orthorhombic BaRu2Ge2 [Fddd], (100) surface plane, 7.9 Å thick
functional: r2SCAN meta-GGA
electronic density of states near the Fermi level (within about 0.2 eV): 0.651 states/eV per atom

Hf2TiTe6 [R-3], sheet, 2 layers
functional: r2SCAN+D3(BJ)-ATM+SOC
remark: doubtful: the k-mesh, or the interpolation on it, may be too coarse
electronic density of states near the Fermi level (within about 0.2 eV): 0.348 states/eV per atom

tetragonal BaGa3Al [I4mm], (100) surface plane, 6.8 Å thick
functional: HSE06 hybrid DFT
electronic density of states near the Fermi level (within about 0.2 eV): 0.480 states/eV per atom

Y3PtAu2In3 [P-62m]
functional: DFT (PBEsol)
electronic density of states near the Fermi level (within about 0.2 eV): 0.466 states/eV per atom

trigonal FeCo3Pd2 [P3m1], (11-20) surface plane, 3.9 Å thick
functional: r2SCAN meta-GGA
electronic density of states near the Fermi level (within about 0.2 eV): 0.712 states/eV per atom
largest single-site spin moment (m_max): 3.292 Bohr magnetons

cubic V [Pm-3n]
functional: MS-PBEl
electronic density of states near the Fermi level (within about 0.2 eV): 1.275 states/eV per atom

CaAu2GaAl, film, in (100) orientation,, thickness ≈ 8 Å, Mg substituted for the outermost Al
functional: HSE06 hybrid DFT
electronic density of states near the Fermi level (within about 0.2 eV): 0.467 states/eV per atom

tetragonal Co2PtPd [P4/mmm]
functional: r2SCAN meta-GGA
electronic density of states near the Fermi level (within about 0.2 eV): 0.785 states/eV per atom
spin polarization near the Fermi level: -63.63 %
largest single-site spin moment (m_max): 2.162 Bohr magnetons

Sc2RhZn [Fm-3m], (110) surface, 4.6 Å film
functional: r2SCAN+rVV10
electronic density of states near the Fermi level (within about 0.2 eV): 1.013 states/eV per atom

Y2C [P-3m1], (11-20) surface, 3.5 Å film
functional: DFT (PBEsol)
remark: doubtful
electronic density of states near the Fermi level (within about 0.2 eV): 1.143 states/eV per atom

hexagonal VSn2 [P6_222]
functional: r2SCAN meta-GGA
electronic density of states near the Fermi level (within about 0.2 eV): 0.240 states/eV per atom
spin polarization near the Fermi level: -88.64 %
largest single-site spin moment (m_max): 1.248 Bohr magnetons

monoclinic LaRuSn [C2/m], (001) surface plane, 9.9 Å thick
functional: r2SCAN meta-GGA
electronic density of states near the Fermi level (within about 0.2 eV): 0.369 states/eV per atom